Zr₃N₂(0001) [R3̄c], slab thickness = 7.8 Å by DFT (PBE) -> calculated band gap E_g 0.0 eV